Simulation summary

When ordered Ba0.5Sr0.5LaVO4 (space group Amm2) is calculated with r²SCAN (remark: doubtful: the cell and its end members may not have kept one structure), the energy of mixing from SrLaVO4 and BaLaVO4 in the Cmcm structure is 3.956 meV/atom.